Computed values

## AlCa2Rh5Si2 in P4/mbm, no. 127
r²SCAN results
bare Drude plasma energy: 2.93 eV
minimum unscreened plasma energy over polarizations: 2.69 eV
lowest plasmon energy ħω_pl: 13.39 eV
solar absorptance of an opaque sample: 47 %
T_vis of a 10 nm film: 29 %
hyperbolic spectral bandwidth Δ(ħω): 0.00 eV